Computed values

CuGaTe2, (110) film, about 8 Å thick
functional: PBEsol
electron affinity (EA): 3.92 eV

orthorhombic ordered Ba0.8Sr0.2Te in Fmmm, #69, As substitutional on Te (next to 5 Ba and 1 Sr), substitution level 1/15
functional: PBEsol
computed maximum bandgap in the neighbourhood of the Fermi energy: 1.177 eV
computed occupied-unoccupied gap: 0.000 eV